Simulation summary

r2SCAN+rVV10 gives orthorhombic KCN (Imm2, no. 44) a volume of 22.0 Å³/atom.